InGa4AlSb6 [Pm], neutral Ga vacancy (site 3 of 4), 24-atom cell, from the pure elements by PBEsol (remark: doubtful) => defect formation energy 1.96 eV
V3Pd4 intermetallic [P6/mmm, No. 191], neutral vanadium vacancy, Pd-rich limit, 28-atom supercell by r2SCAN+SOC (remark: doubtful: it includes the strain energy of another functional's geometry) => defect formation energy 1.13 eV
Ru3Te8 (ruthenium telluride) [R-3, No. 148], neutral antisite ruthenium on the tellurium sublattice (3-fold site), Ru-rich limit, 33-atom supercell by HSE06 (remark: doubtful: it includes the strain energy of another functional's geometry) => defect formation energy 2.99 eV
Ca2Pb intermetallic [Pnma, No. 62], neutral calcium vacancy (13-fold site), Pb-rich limit, 24-atom supercell by PET-OMat-S (machine-learned potential) => defect formation energy 1.01 eV
Al2Cs2O9P2 [P-1, No. 2], neutral oxygen vacancy (site 4 of 5), 45-atom host supercell, chemical potentials taken from the elemental phases by LDA (remark: doubtful: it includes the strain energy of another functional's geometry) => defect formation energy 4.54 eV
MgNb2S4 (magnesium niobium sulfide) [Pnnm, No. 58], neutral interstitial hydrogen, 28-atom host supercell, chemical potentials taken from the elemental phases by MACE-MPA-0+D3(BJ) (machine-learned potential) => defect formation energy -0.31 eV
Sr2YRh4Sb3 [P-4m2], neutral Rh vacancy (site 3 of 3), 30-atom cell, from the pure elements by r²SCAN => defect formation energy 0.92 eV
CaScCuSe3 (calcium scandium copper selenide) [P21/m, No. 11], neutral interstitial lithium, 24-atom host supercell, chemical potentials taken from the elemental phases by r²SCAN => defect formation energy -0.52 eV
Sc4In2AlN7 (scandium indium aluminum nitride) [Imm2, No. 44], neutral nitrogen vacancy (site 2 of 7), 28-atom host supercell, chemical potentials taken from the elemental phases by r²SCAN => defect formation energy 3.49 eV
AuCuInSn3 [P3m1], neutral Au vacancy (next to 1 Au, 1 In and 6 Sn), 36-atom cell, from the pure elements by LDA (remark: doubtful: it includes the strain energy of another functional's geometry) => defect formation energy 1.06 eV
ZrTa3C4 (zirconium tantalum carbide) [R-3m, No. 166], neutral interstitial oxygen, 32-atom host supercell, chemical potentials taken from the elemental phases by r²SCAN => defect formation energy 1.35 eV
AsCaNi2Si [I4mm, No. 107], neutral nickel vacancy, 25-atom host supercell, chemical potentials taken from the elemental phases by PET-OMat-S (machine-learned potential) => defect formation energy 1.16 eV
ordered Sn0.2Ge0.4Si0.4 [Imm2, No. 44], neutral antisite germanium on the tin sublattice (site 2 of 2), 30-atom host supercell, chemical potentials taken from the elemental phases by LDA (remark: doubtful: it includes the strain energy of another functional's geometry) => defect formation energy -0.06 eV
NiAl12 intermetallic [Im-3, No. 204], neutral antisite aluminum on the nickel sublattice, Ni-rich limit, 52-atom supercell by LDA (remark: doubtful: it includes the strain energy of another functional's geometry) => defect formation energy 1.36 eV
Ca2Rh4InGa3 [P-4m2], neutral Rh-on-Ga antisite (5-fold site), 30-atom cell, from the pure elements by r2SCAN+SOC (remark: doubtful) => defect formation energy 2.49 eV
Pb6SSe2Te3 [P3m1, No. 156], neutral lead vacancy (site 4 of 6), 36-atom host supercell, chemical potentials taken from the elemental phases by WC (remark: doubtful: it includes the strain energy of another functional's geometry) => defect formation energy 2.30 eV